First-principles data

hexagonal barium manganese sulfide (BaMnS3) (P63/mmc, no. 194) by r2SCAN => formation energy -1.5 eV/atom
cubic intermetallic ScTaRh6 (Fm-3m, no. 225) by r2SCAN => formation energy -0.7 eV/atom
monoclinic cesium cerium fluoride (CsCeF5) (P21/c, no. 14) by r2SCAN => formation energy -3.8 eV/atom
monoclinic intermetallic BaCa2Pd2 (C2/m, no. 12) by r2SCAN => formation energy -0.5 eV/atom